the reaction SiHF* → SiH* + F* on Si-terminated IrSi(011) (axes b < a < c) was studied in RPBE//rev-vdW-DF2, where its activation barrier from the adsorbed reactant equals 0.42 eV.
Within HSE06 on r2SCAN geometries, an In atom (bonded to 6 O at 2.12 to 2.23 Å) in a-InGaZnO (In:Ga:Zn = 4:2:3) (quenched sample no. 5, free of defects) (remark: such values missed their lab check, which had only other elements; a learned potential made the glass) is found to have a quadrupole coupling C_Q of ¹¹⁵In of -120 MHz.
Within r²SCAN, Al₅Ba₅Pb (P6̄m2, No. 187) (r2SCAN lattice parameters and atomic positions) is found to have a mean Fermi velocity of 5.11 ×10⁵ m/s.
Within r2SCAN-D4//PBE0-D3(BJ), the gas-phase reaction AlCl2(OMe) → AlCl2 + OMe (remark: not checked against measurements) is found to have a bond dissociation enthalpy at 298 K of 438.8 kJ/mol.
The etch step (*Si)2(*SiH)GeH + F2(g) → (*Si)2GeHF + *SiHF (F2 breaking the Ge-Si dimer bond) on Si₀.₅Ge₀.₅(100)-(2×1) with one H per dimer atom (1.22 nm² cell, Ge site starting with one 1.54 Å bond to H and 2.40, 2.41 and 2.44 Å bonds to Si) was studied in HSE06-D3(BJ)//r2SCAN+rVV10 (remark: not checked against measurements; one random arrangement of the alloy), where its reaction energy (from the separated reactants to the product) equals -6.90 eV and its reaction energy (from the separated reactants to the product, at the best site found) equals -7.05 eV.
Within transition-state theory on r2SCAN+rVV10, the reaction [C4H9S]* + Ru(PhEt)(Et-chd) → [C4H9S]Ru(PhEt)* + Et-chd (Ru(PhEt)(Et-chd) = (1-ethyl-1,4-cyclohexadiene)(ethylbenzene)ruthenium) at a full inhibitor layer of butanethiol (bound by BuSH → C4H9S* + ½ H2; 5.7 per nm²) on bare Ru(0001) slab (lateral cell area 1.57 nm², under 10 Pa of gas) (remark: not checked against measurements; from a constrained structure, not a true saddle; its electronic state is in doubt; the final products' energy is unknown; with estimated vibrations) is found to have a log10 of the net rate per site in s⁻¹, ignoring competing reactions (150 °C) of -76.9, a log10 of the net rate per site in s⁻¹, ignoring competing reactions (250 °C) of -62.3 and a log10 of the net rate per site in s⁻¹, ignoring competing reactions (350 °C) of -52.3.
Within ωB97M-V//PBE0-D3(BJ), the gas-phase reaction Ir(MeCp)(C4H6) → Ir(C4H6) + MeCp (C4H6: butadiene) (remark: not checked against measurements) is found to have a bond dissociation enthalpy at 298 K of 527.3 kJ/mol, a Gibbs energy of reaction at 298 K and 1 bar of 461 kJ/mol, a Gibbs energy of reaction at 500 K and 1 bar of 416 kJ/mol and a Gibbs energy of reaction at 700 K and 1 bar of 372 kJ/mol.
one Ca atom on freestanding graphene with a single C vacancy surrounded by 3 substitutional N atoms in place of its rim atoms was studied in r2SCAN+rVV10 (remark: this method missed its lab check), where its binding energy (at its deepest site, against the free atom, positive if bound) equals 5.23 eV, its energy relative to the free atom (at the transition state for passing through) equals 0.11 eV, its energy relative to bulk Ca (at its deepest site) equals -3.00 eV, its energy relative to bulk Ca (at the transition state for passing through) equals 2.35 eV, its energy relative to an adatom on the pristine sheet (at its deepest site) equals -4.04 eV and its energy relative to an adatom on the pristine sheet (at the transition state for passing through) equals 1.30 eV.
Within TASK on r2SCAN geometries, SnO2 (P42/mnm) with Ti on 2.08% of the Sn sites (5.7×10²⁰ cm⁻³) (periodic array of neutral dopants, at the undoped r2SCAN lattice, no spin-orbit coupling) (remark: not checked against measurements) is found to have a mean energy of the second-lowest Ti d level in the conduction band (above the valence band edge) of 3.86 eV, a bottom of the second-lowest Ti d level in the conduction band (above the valence band edge) of 3.78 eV, a top of the second-lowest Ti d level in the conduction band (above the valence band edge) of 3.90 eV, a filling of the second-lowest Ti d level in the conduction band of 0.0 % and a share on Ti of the second-lowest Ti d level in the conduction band of 79 %.
Within r2SCAN+rVV10//rev-vdW-DF2, the reaction cyclo[CCHCHCHCHCH]* → cyclo[CCCHCHCHCH]* + H* on Mo(321) (remark: the same calculation in rev-vdW-DF2 missed its lab check) is found to have an activation barrier from the adsorbed reactant of 0.54 eV.
Within r2SCAN-D4/SMD//B3LYP-D4, the Ge-O bond-breaking step in wet etching of GeO₂ (modeled by the Ge(OH)₃-OGeH₃ cluster) by liquid water (in neat water with 3 additional explicit waters, associative route) (remark: this method missed its lab check) is found to have a Gibbs energy barrier at 25 °C (largest rise from the reactants or any minimum reached first) of 48.2 kJ/mol and a log10 of the Eyring rate per bond in s⁻¹ (25 °C, in pure water) of 4.3.
Within PBEsol on HSE06 geometries, Mn substituting for In in bixbyite In₂O₃ (charge +1, spin 3/2, on the In site with 6 O at a mean 2.18 Å, about S6 symmetry, nucleus: O with 4 In at 2.11 to 2.23 Å, 4.02 Å from the atom with the most spin, mean of 6 alike) is found to have an isotropic ¹⁷O hyperfine coupling a of -0.52 MHz, an axial ¹⁷O hyperfine coupling b (A∥ = a + 2b) of -0.25 MHz, a quadrupole coupling eQVzz/h of ¹⁷O of 1.58 MHz and a net spin on the atom (in its Voronoi cell) of 0.001 electrons.
Within HSE06 on r2SCAN geometries, an O atom (bonded to 3 In and 1 Ga; 2.94 Å from the defect) at an O vacancy holding one H (charge -1; as H on metal; the missing O was bonded to 3 In and 1 Ga; nearest metals In at 1.7 Å, Ga at 2.2 Å, In at 2.2 Å, Ga at 2.5 Å and Ga at 3.5 Å) in amorphous indium gallium oxide with an atomic In:Ga ratio of 2:1 (remark: such values missed their lab check; a learned potential made the glass; metals trap two of the electrons, and in HSE06 such forms are almost never as stable as charge +1) is found to have a quadrupole coupling C_Q of ¹⁷O of 2.93 MHz.
Ge substituting for In in ZB InP (μi = μi(pure element) for every species) was studied in rev-vdW-DF2 with HSE06 band edges (remark: not checked against measurements), where its formation energy with Fermi level in mid gap equals 0.47 eV and its most stable charge with Fermi level in mid gap equals 1 e.
wurtzite AlN co-doped with Zn (8.33% of cation sites) and Si (8.33% of cation sites) ((0001) epitaxial film, biaxial strain of +2%, alloy modelled by one Al₄₀Zn₄Si₄N₄₈ SQS, spatially uniform P reversal passing through hexagonal BN-like layers) was studied in r²SCAN (remark: not checked against measurements), where its switching barrier equals 321.8 meV per formula unit, its energy of the reversed state relative to the start, with the dopants left in place equals 0.8 meV per formula unit and its spontaneous polarization (half the charge switched along c) equals 127.3 μC/cm².
the gas-phase dissociation Rh(Me-amd)(C2H4)2⁺ → Rh(C2H4)2 + Me-amd⁺ (rearranged) (Me-amd: N,N'-dimethylacetamidinato) was studied in ωB97M-V//ωB97X-D3(BJ) (remark: not checked against measurements), where its dissociation energy at 0 K equals 4.71 eV.
As substituting for O in monoclinic O₂Zr (P2₁/c, No. 14) (charge 0, spin 1/2, on the O site with 3 Zr at a mean 2.09 Å, about C1 symmetry, nucleus: Zr with 6 O at 2.03 to 2.27 Å and 1 As at 2.83 Å, 2.83 Å from the atom with the most spin) was studied in PBEsol on HSE06 geometries (remark: this charge is never the stable one), where its quadrupole coupling eQVzz/h of ⁹¹Zr equals -34.0 MHz and its net spin on the atom (in its Voronoi cell) equals 0.046 electrons.
Within transition-state theory on rev-vdW-DF2//r2SCAN+rVV10, the reaction [C4H9S]* + Ru(dmbd)(CO)3 → [C4H9S]Ru(dmbd)(CO)2* + CO (Ru(dmbd)(CO)3 = tricarbonyl(2,3-dimethylbutadiene)ruthenium) at a full inhibitor layer of butanethiol (bound by BuSH → C4H9S* + ½ H2; 5.6 per nm²) on clean (100)-oriented TiN surface (lateral cell area 1.78 nm², under 10 Pa of gas) (remark: not checked against measurements; from a constrained structure, not a true saddle; the reference layer relaxed to a lower form; with estimated vibrations) is found to have a log10 of the reaction probability per collision (250 °C) of -57.1.
Within HSE06 ΔSCF on r2SCAN+rVV10 geometries, an O atom (in OH; bonded to H, and to Si of the surface; donating an H bond to O) of reacted H2O2 (split into 2 × OH (on Si)) on Si(100)-(2×1) slab with one OH at the same end of every dimer in a row and one H at the opposite end (at a coverage of 0.85/nm²) (remark: other products may be lower) is found to have a core-level O 1s binding energy (from the vacuum level of the adsorbate-free surface, calibrated to one measured line) of 536.57 eV.
Within HSE06, ScNi4As2 (P42/mnm) (r2SCAN structure) is found to have a ballistic conductance per area (across the (001) plane) of 0.635 ×10¹⁵ S/m², a ballistic conductance per area (across the (100) plane) of 0.396 ×10¹⁵ S/m², a ballistic conductance per area (across the (110) plane) of 0.429 ×10¹⁵ S/m², a ballistic conductance per area (across the (101) plane) of 0.591 ×10¹⁵ S/m² and a ballistic conductance per area (across the (111) plane) of 0.559 ×10¹⁵ S/m².
Within ωB97M-V//ωB97X-D3(BJ), the gas-phase dissociation SbPhCl2⁺ → SbPhCl⁺ + Cl (remark: not checked against measurements) is found to have a dissociation energy at 0 K of 1.80 eV.
Within transition-state theory on rev-vdW-DF2//r2SCAN+rVV10, the reaction Ru(PhEt)(Et-chd·H)* + H2 → RuH(PhEt)(Et-chd·H)* + H* (with that H on an atom that held the fragment) on amorphous SiO₂ (4.1 OH/nm²) after the reaction O-H* + Ru(PhEt)(Et-chd) → O-Ru(PhEt)(Et-chd·H)* (lateral cell area 1.45 nm², under 10 Pa of gas) (remark: not checked against measurements; a by-product's leaving isn't counted; a lower path may exist; a product has no bond to the surface, and might desorb; one patch of a glass that a learned potential made; other bonds change too; the precursor's own reaction is doubtful; the product can fall back, so it assumes a further step that takes 1 s; the saddle may be that of another motion; the slab has a lower form; with estimated vibrations) is found to have a log10 of the net rate per site in s⁻¹, ignoring competing reactions (150 °C) of -6.5, a log10 of the net rate per site in s⁻¹, ignoring competing reactions (250 °C) of -7.1, a log10 of the net rate per site in s⁻¹, ignoring competing reactions (350 °C) of -7.6 and a log10 of the net rate per site in s⁻¹, ignoring competing reactions (450 °C) of -7.9.
the gas-phase dissociative electron attachment e⁻ + SiH2(OEt) → SiH(OEt)⁻ + H was studied in B2GP-PLYP-D3(BJ)//ωB97X-D3(BJ) (remark: not checked against measurements), where its thermochemical threshold energy at 0 K equals 2.01 eV.
Decohesion between adjacent (311) planes in CaF₂ (Fm3̄m, No. 225) (cubic fluorite, fluorine-terminated on both sides of a puckered cut with a 0.82 Å interlock) was studied in r²SCAN (remark: this cut was chosen for its relaxed work, and a flat one may break fewer bonds; on a k-mesh that may miss the band edges), where its calculated band gap (at a rigid opening of 0.15 Å) equals 7.87 eV, its calculated band gap (at a rigid opening of 0.3 Å) equals 7.58 eV, its calculated band gap (at a rigid opening of 0.45 Å) equals 7.27 eV, its calculated band gap (at a rigid opening of 0.53 Å) equals 7.11 eV, its calculated band gap (at a rigid opening of 0.6 Å) equals 6.97 eV and its calculated band gap (at a rigid opening of 0.8 Å) equals 6.60 eV.